Calculated properties

formula  case  functional  remark  result
InGaZnO4 (amorphous)  O atom (bonded to 4 In at 2.14 to 2.40 Å), no defects, quench #8  r²SCAN  such values missed their lab check; a learned potential made the glass  ¹⁷O QCC (C_Q) -1.82 MHz; EFG asymmetry parameter η 0.81
(101) surface of α-cristobalite SiO2 with a single-silanol density of 4.9 nm⁻²  Ga atom (in Cl3GaHHfO2; bonded to 2 O, and to 2 O of the surface) of the adsorbed product of the step Ga-O-H* + HfCl4 → Ga-O-HfCl3* + HCl (earlier: GaMe3 binds at O-H and loses Me as CH4, then H2O replaces the grafted group's Me with OH, releasing CH4 (twice)), θ = 0.61 nm⁻²  r2SCAN on r2SCAN+rVV10 geometries  the product may have lower forms  ground-state Bader charge of Ga 1.95 e; final-state partial charge on Ga from Bader analysis, including the charge of the core hole 2.37 e; core-hole-induced increase in the adsorbate's Bader electron count (overestimates CT) 0.26